{"compound": "Mn₂Fe₃Ti(PO₄)₆", "space_group": "#1", "method": "r2SCAN+U shifted to the HSE06 gap", "calculated absorption onset energy minus bandgap [eV]": 0.07, "E_onset (direct absorption, α = 10/μm) [eV]": 2.09, "α_dir(589 nm) [per μm]": 11, "η_max of an ideal 0.5 μm thick solar cell (direct transitions only) [%]": 29.0}
{"compound": "Na₂MnRh₂S₆", "space_group": "#12", "method": "r2SCAN shifted to the HSE06 gap", "calculated absorption onset energy minus bandgap [eV]": 0.14, "E_onset (direct absorption, α = 10/μm) [eV]": 1.63, "α_dir(589 nm) [per μm]": 12, "η_max of an ideal 0.5 μm thick solar cell (direct transitions only) [%]": 27.9}